Simulation summary

Compound	Space group	Case	Method	Remark	Result
Ta3In	P4/mmm	+1.2% biaxial strain in the (100) plane	rev-vdW-DF2	without LO-TO splitting	top optical phonon 176 cm-1
rhombohedral BaPt	R3̄m	-	r²SCAN	doubtful	phonon-limited resistivity at 300 K 45.1 μΩ cm
tetragonal Ti₂FeIr₂CuGa₂	P4̄m2	-	MACE-MPA-0 (machine-learned potential)	-	elastic constant C44 102.5 GPa; Poisson's ratio (Hill average) 0.355; longitudinal speed of sound in a polycrystal 4.885 km/s; transverse speed of sound in a polycrystal 2.318 km/s; elastic Debye temperature 323.3 K
BaSrTlTaO6	F-43m	-	BEEF-vdW	-	mean electron mass 0.35 m_e
monoclinic In₂Al₂PAs₃	Cm	-	HSE	-	calculated smallest direct gap 1.656 eV
orthorhombic Sr₂ZnBiAs	Cmc2₁	-	GGA-PBEsol	-	volume 30.0 Å³/atom
cubic tungsten triselenide	Im3̄	biaxially strained by -2% in the (001) plane	MACE-MPA-0 (machine-learned potential)	without LO-TO splitting	top optical phonon 243 cm-1
tetragonal CdSc₂O₄	P4̄2m	fixed CdGa₂O₄ cell	GGA-PBEsol	-	calculated band gap 2.64 eV
tetragonal BaZnAl₃	I4̄m2	-	r²SCAN	-	density of states within about 0.2 eV of the Fermi level 0.336 states/eV per atom; Drude plasma energy (mean over directions) 4.576 eV; Drude plasma energy (in the basal plane) 4.870 eV; Drude plasma energy (along c) 3.924 eV; resistivity times mean free path, ρλ (mean over directions) 18.18 10⁻¹⁶ Ω m²; resistivity times mean free path, ρλ (in the basal plane) 16.95 10⁻¹⁶ Ω m²
In2NP	R3m	-	GGA-PBEsol	-	volume 20.1 Å³/atom
orthorhombic TiV₂Ru	Immm	-	r²SCAN	-	electron-phonon coupling constant λ 0.269; electrons' mean free path at 300 K 10.82 nm
cubic AgTl₂AlF₆	Fm3̄m	-	HSE06+BSE	-	binding energy of the lowest direct exciton 1.707 eV; refractive index at 589 nm with excitons 1.819
rhombohedral In₅Al₂As₄P₃	R3m	sheared by +6.75% between the [11̄00] and [0001] axes	PET-MAD-S 1.6 (machine-learned potential)	-	energy relative to the unstrained cell 10.56 meV/atom; shear stress 1.956 GPa
orthorhombic HfVGe₂	Imm2	-	GGA-PBEsol	-	phonon-limited resistivity at 300 K 105.7 μΩ cm
TiAg3	P63/mmc	-2% biaxial strain in the (0001) plane	HSE03	-	net moment 0.49 μB/atom
tetragonal MoCu₂	I4/mmm	-	SevenNet-0 (machine-learned potential)	-	elastic constant C11 181.2 GPa; elastic constant C12 179.0 GPa; elastic constant C13 118.9 GPa; elastic constant C33 140.3 GPa; elastic constant C44 50.41 GPa
La2Zn2AsSbO2	P4mm	+0.8% biaxial strain in the (001) plane	r²SCAN	without LO-TO splitting	top optical phonon 402 cm-1
hexagonal lithium zinc phosphide	P6₃mc	-	DFT-LDA	doubtful: it includes the strain energy of another functional's geometry	energy of formation -0.55 eV/atom
Zn2STe	P3m1	-	N12	-	volume 23.6 Å³/atom
trigonal Sc₃GaO₆	P3̄m1	-	evGW@r²SCAN	-	calculated smallest direct gap 4.817 eV
NbCu2	P6/mmm	at 12 GPa	rSCAN	-	density of states within about 0.2 eV of the Fermi level 0.281 states/eV per atom; mean Fermi velocity 5.621 10⁵ m/s
monoclinic BaLaCl₅	C2/c	-	HSE	-	volume 27.9 Å³/atom
tetragonal Pb₅S₄Se	I4/mmm	-	HSE	-	mean electron mass 0.17 m_e
rhombohedral NaIrSe₂	R3m	-	PET-OMat-S (machine-learned potential)	-	volume 21.3 Å³/atom
trigonal Al₂NP	P3m1	biaxially strained by +1.6% in the (112̄0) plane	r²SCAN	-	lowest optical phonon at the zone centre (negative if imaginary) 161.6 cm⁻¹
hexagonal nickel carbodiimide	P6̄m2	P = 4 GPa	BEEF-vdW	-	largest spin moment on one atom 1.297 μB
cubic CrMn₂Ni	Fm3̄m	under biaxial strain of +3.6% in the (001) plane, other dimensions fixed	PET-OMat-S (machine-learned potential)	without LO-TO splitting	top optical phonon 203 cm-1
hexagonal Ca₄N₂ClI	P6̄m2	[112̄0] axis strained uniaxially by -1%	r²SCAN	-	lowest optical phonon at the zone centre (negative if imaginary) 63.46 cm⁻¹
Li3MgZn6Al2	R3m	-	GGA-PBEsol	-	volume 15.8 Å³/atom
Ti3Ir2Pt	P4/mmm	+1.2% biaxial strain in the (001) plane	r²SCAN	-	lattice constant a 2.923 Å; lattice constant c 10.70 Å; density 13.14 g/cm³; mean distance to the nearest neighbour 2.711 Å; shortest distance from Pt to its first shell of neighbours 2.800 Å; longest distance from Pt to its first shell of neighbours 2.923 Å
tetragonal Cu₂PdZn₄	I4/mmm	fixed Ir₂PdZn₄ cell	optB86b-vdW	-	calculated band gap 0.00 eV
tetragonal NaBeP	P4/nmm	-	GGA-PBEsol	-	elastic constant C13 26.01 GPa; elastic constant C33 76.74 GPa; elastic constant C44 36.45 GPa; Poisson's ratio (Hill average) 0.213; longitudinal speed of sound in a polycrystal 6.850 km/s; transverse speed of sound in a polycrystal 4.136 km/s